DFT results

r²SCAN ΔSCF on r²SCAN+rVV10 geometries run on (0001)-oriented α-Al2O3 with its surface hydroxylated to 15.3 bridging OH per nm², C atom (in a molecule with no bond to the surface; bonded to N and 3 C; one of 2 alike) of intact adsorbed SiH2(NHtBu)2, surface coverage 0.73 nm⁻² (remark: its lab check passed, but had no case like this) finished: binding energy Eb of the carbon 1s level with respect to the vacuum level of the surface without adsorbates (calibrated to one measured line) = 290.63 eV
PBEsol ΔSCF on r²SCAN+rVV10 geometries run on bare (10-10) β-Si3N4, C atom (bonded to 3 H and Si; C-Si 1.83 Å; one of 2 alike) of intact adsorbed SiMe3Cl, surface coverage 0.76 nm⁻² (remark: its lab check passed, but had no case like this; at best metastable, as a reacted form is lower) finished: binding energy Eb of the carbon 1s level with respect to the vacuum level of the surface without adsorbates (calibrated to one measured line) = 290.15 eV
r²SCAN ΔSCF on r²SCAN+rVV10 geometries run on fluorinated monoclinic HfO2(001) with 7.6 × 10¹⁴ bridging F atoms/cm², C atom (bonded to 2 H, C and Zn, and to Hf of the surface) of intact adsorbed ZnEt2, surface coverage 0.95 nm⁻² (remark: its lab check passed, but had no case like this; one of several forms of this termination; the surface is metastable, as it has a lower form) finished: binding energy Eb of the carbon 1s level with respect to the vacuum level of the surface without adsorbates (calibrated to one measured line) = 289.28 eV
RPBE ΔSCF on r²SCAN+rVV10 geometries run on clean W(110) surface, C atom (bonded to 3 C, and to W of the surface) of intact adsorbed Ru(EtCp)2, surface coverage 0.88 nm⁻² (remark: its lab check passed, but had no case like this; partly dissociated, with a bond stretched by over 18%) finished: EB(C 1s) (EF = 0, calibrated to one experimental line) = 283.87 eV
r²SCAN ΔSCF on r²SCAN+rVV10 geometries run on hydroxylated anatase TiO2(001) at a terminal OH coverage of 4.7 nm⁻², C atom (bonded to H, C and N; 2.3 Å above the adsorbate-free surface's top heavy atom) of intact adsorbed imidazole, surface coverage 0.78 nm⁻² (remark: the real surface's full reconstruction is left out) finished: binding energy Eb of the carbon 1s level with respect to the vacuum level of the surface without adsorbates (calibrated to one measured line) = 291.54 eV
r²SCAN ΔSCF on r²SCAN+rVV10 geometries run on bare β-Ga2O3(010), C atom (in C4H12NSi; bonded to 3 H and N; 2.5 Å above the adsorbate-free surface's top heavy atom) of reacted SiMe2(NMe2)2 (split into C4H12NSi (on Ga and O) and C2H6N (on Ga)), coverage 0.73 per nm² (remark: its lab check passed, but had no case like this; the surface is metastable, as it has a lower form; other products may be lower) finished: binding energy Eb of the carbon 1s level with respect to the vacuum level of the surface without adsorbates (calibrated to one measured line) = 292.09 eV
HSE06 ΔSCF on r²SCAN+rVV10 geometries run on α-cristobalite SiO2(101) slab with single (Q3) silanols at a coverage of 4.9 nm⁻², C atom (in C5H5Ni; bonded to H, 2 C and Ni; one of 5 alike) of the adsorbed product of the step O-H* + NiCp2 → O-Ni(C5H5)* + CpH, surface coverage 0.61 nm⁻² (remark: its lab check passed, but had no case like this; the product may have lower forms) finished: binding energy Eb of the carbon 1s level with respect to the vacuum level of the surface without adsorbates (calibrated to one measured line) = 290.63 eV
r²SCAN ΔSCF on r²SCAN+rVV10 geometries run on bare Ir(111), C atom (bonded to H, C and Co, and to Ir of the surface) of intact adsorbed dicobalt hexacarbonyl tert-butylacetylene, coverage 0.63 per nm² (remark: its lab check passed, but had no case like this; partly dissociated, with a bond stretched by over 18%; at best metastable, as a reacted form is lower) finished: EB(C 1s) (EF = 0, calibrated to one experimental line) = 283.41 eV
r²SCAN ΔSCF on r²SCAN+rVV10 geometries run on OH/H-terminated Ge(100)-(2×1) (one of each per dimer, all OH on the same side of the dimer row), C atom (in C4H12NSi; bonded to 3 H and C; one of 2 alike) of the adsorbed product of the step O-H* + SiH2(NEt2)2 → O-SiH2(NEt2)* + HNEt2, surface coverage 0.78 nm⁻² (remark: its lab check passed, but had no case like this; the product may have lower forms) finished: binding energy Eb of the carbon 1s level with respect to the vacuum level of the surface without adsorbates (calibrated to one measured line) = 289.61 eV
PBEsol ΔSCF on r²SCAN+rVV10 geometries run on bare Si0.5Ge0.5(100), with buckled dimers (p(2×2)), C atom (bonded to 3 H and C; one of 2 alike) of intact adsorbed Ru(EtCp)2, coverage 0.82 per nm² (remark: its lab check passed, but had no case like this; one random arrangement of the alloy; partly dissociated, with a bond stretched by over 18%) finished: binding energy Eb of the carbon 1s level with respect to the vacuum level of the surface without adsorbates (calibrated to one measured line) = 289.87 eV
HSE06 ΔSCF on r²SCAN+rVV10 geometries run on adsorbate-free Si(111) (2×2) surface with adatoms and rest atoms, C atom (bonded to H and 2 C; one of 2 alike) of intact adsorbed pyridine, surface coverage 0.65 nm⁻² (remark: the real surface's full reconstruction is left out) finished: binding energy Eb of the carbon 1s level with respect to the vacuum level of the surface without adsorbates (calibrated to one measured line) = 288.86 eV
HSE06 ΔSCF on r²SCAN+rVV10 geometries run on AlN(0001) surface with three F atoms per four surface Al atoms, C atom (bonded to 3 H and Si; one of 2 alike) of intact adsorbed SiMe3(NMe2), surface coverage 1.00 nm⁻² (remark: its lab check passed, but had no case like this; the slab has an unscreened polarization field; the slab's own field lowers the top's lines by roughly 0.55 eV against the substrate's; a bond of the surface opens) finished: binding energy Eb of the carbon 1s level with respect to the vacuum level of the surface without adsorbates (calibrated to one measured line) = 289.71 eV
PBEsol ΔSCF on r²SCAN+rVV10 geometries run on bare Ta(110), C atom (in C2H5; bonded to 2 H and C, and to 3 Ta of the surface) of reacted ZnEt2 (split into C2H5Zn (on Ta) and C2H5 (on Ta)), coverage 0.81 per nm² (remark: its lab check passed, but had no case like this; other products may be lower) finished: EB(C 1s) (EF = 0, calibrated to one experimental line) = 284.66 eV
HSE06 ΔSCF on r²SCAN+rVV10 geometries run on clean wurtzite ZnO(10-10), C atom (in C2H5Zn; bonded to 2 H, C and Zn) of the adsorbed product of the step ZnEt2 → ZnEt* + Et*, surface coverage 0.75 nm⁻² (remark: its lab check passed, but had no case like this; the product may have lower forms) finished: binding energy Eb of the carbon 1s level with respect to the vacuum level of the surface without adsorbates (calibrated to one measured line) = 289.25 eV
PBEsol ΔSCF on r²SCAN+rVV10 geometries run on non-crystalline InGaZnO4 carrying 6.9 OH per nm² of surface, C atom (in C6H16HfN2; bonded to 3 H and C; 0.6 Å below the adsorbate-free surface's top heavy atom) of the adsorbed product of the step O-H* + O-Hf(NEtMe)3* → (O)2Hf(NEtMe)2* + HNEtMe (earlier: Hf(NEtMe)4 binds at O-H and loses NEtMe as HNEtMe), surface coverage 0.86 nm⁻² (remark: its lab check passed, but had no case like this; one small patch, and a learned potential made the glass; the surface is metastable, as it has a lower form; the product may have lower forms) finished: binding energy Eb of the carbon 1s level with respect to the vacuum level of the surface without adsorbates (calibrated to one measured line) = 289.45 eV
RPBE ΔSCF on r²SCAN+rVV10 geometries run on clean Ru(0001) surface, C atom (in C14H18Ru; bonded to H, 2 C and Ru; one of 4 alike) of reacted Ru(EtCp)2 (rearranged), surface coverage 0.99 nm⁻² (remark: its lab check passed, but had no case like this; other products may be lower) finished: EB(C 1s) (EF = 0, calibrated to one experimental line) = 284.46 eV
PBEsol ΔSCF on r²SCAN+rVV10 geometries run on hexagonal La2O3(0001) hydroxylated to 10.0 OH groups/nm², C atom (in C6H19N3OTa; bonded to 3 H and N; one of 6 alike) of the adsorbed product of the step O-Ta(NMe2)4* + H2O → O-Ta(NMe2)3(OH)* + HNMe2 (earlier: Ta(NMe2)5 binds at O-H and loses NMe2 as HNMe2), surface coverage 0.83 nm⁻² (remark: its lab check passed, but had no case like this; one of several forms of this termination; the surface is metastable, as it has a lower form; the product may have lower forms; a little less sure, as it converged slowly) finished: binding energy Eb of the carbon 1s level with respect to the vacuum level of the surface without adsorbates (calibrated to one measured line) = 289.17 eV